Computed values

Task: estimate the r2SCAN result for Ba₂MgB₂O₆ [R3̄m, no. 166].
Answer: effective mass of electrons in the (001) plane 1.4 mₑ and effective electron mass in the c direction 0.63 mₑ